DFT results

Q: What does rev-vdW-DF2 give for HfVSe₄ [P3̄m1, #164] (SL with (m, n) = (1, 1))?
A: The calculated density is 6.764 g/cm³, the mean nearest-neighbour distance is 2.591 angstrom, the a is 3.587 angstrom, the c lattice constant is 12.02 angstrom, the avg. distance from Hf to its 6 NNs is 2.647 angstrom and the avg. distance from V to its 6 NNs is 2.536 angstrom.